Calculations on YNb₂O₆(010) surface (C2/m) (7.6 Å thin film) with DFT (PBEsol) yield a theoretical direct gap Eg,dir of 0.245 eV.
Calculations on a (010)-oriented film of OsTe₂ (ca. 13 Å thick, outermost tellurium exchanged for selenium) with DFT (r2SCAN) yield a theoretical direct gap Eg,dir of 0.623 eV.
Calculations on SrScCuTe3 (P21/m) with optB88-vdW yield a theoretical direct gap Eg,dir of 0.310 eV.
With TASK, we obtain for NaCaCoH₆(110) surface (F4̄3m) (4.9 Å thin film) a theoretical direct gap Eg,dir of 3.138 eV.
With TASK, we obtain for Mg₂ZnO₃ (Cmc2₁) a theoretical direct gap Eg,dir of 4.434 eV.
Calculations on GaBAs₂(112̄0) surface (P3m1) (14.6 Å thin film) with hybrid DFT (HSE06) yield a theoretical direct gap Eg,dir of 1.280 eV.
Calculations on the (11-20) surface of Al2B3P4As (R3m) (6.9 Å film) with hybrid DFT (HSE06) yield a theoretical direct gap Eg,dir of 1.622 eV.
Calculations on the (100) surface of Rb3AuI2 (I4/mmm) (7.6 Å film) with hybrid DFT (HSE06) yield a theoretical direct gap Eg,dir of 3.130 eV.
With hybrid DFT (HSE06), we obtain for the (110) surface of K2NaRhF6 (Fm-3m) (5.9 Å film) a theoretical direct gap Eg,dir of 4.434 eV.
With DFT (r2SCAN), we obtain for the (010) surface of MgCdSe2 (Cm) (6.4 Å film) a theoretical direct gap Eg,dir of 2.550 eV.
Calculations on ordered Hf₀.₈Zr₀.₂S₂ (C2/m) with HSE06+D3 yield a theoretical direct gap Eg,dir of 1.930 eV.
Calculations on ordered NaIn₀.₅Ga₀.₅Se₂(100) surface (I4̄) (6.7 Å thin film) with hybrid DFT (HSE06) yield a theoretical direct gap Eg,dir of 2.242 eV.
Calculations on KP(100) surface (P2₁2₁2₁) (12.0 Å thin film) with DFT (PBEsol) (remark: doubtful: the gap is so narrow that the bands may be crossed or inverted) yield a theoretical direct gap Eg,dir of 0.087 eV.
With HSE12s+SOC, we obtain for the (11-20) surface of CaHgBr2 (R-3m) (6.2 Å film) a theoretical direct gap Eg,dir of 3.438 eV.
With HISS, we obtain for Sr₂MgS₃(101̄0) surface (P3̄m1) (3.5 Å thin film) a theoretical direct gap Eg,dir of 2.210 eV.
With HISS, we obtain for a nanosheet of BiAsSe₃ (R3m) (1L) a theoretical direct gap Eg,dir of 1.768 eV.